Compound  Space group  System  Method  Remark  A_iso(¹⁷⁷Hf) [MHz]  Axial part (A∥ − A_iso)/2 of the ¹⁷⁷Hf hyperfine tensor [MHz]
monoclinic HfO2  P21/c  W on Hf's site, charge -2, spin 1, about C1 symmetry, nucleus: Hf with 7 O at 2.04 to 2.32 Å, 2.87 Å from the atom with the most spin  PBEsol on HSE06 geometries  hardly checked against measurements for such a metal; this charge is never the stable one; the isotropic part lacks core polarization  -11.9  -0.66